diffusion Monte Carlo on cohesion (with LDA's fixed nodes) gives NaAgF4 (C2/m, #12) a diffusion Monte Carlo cohesive energy of 2.94 eV/atom.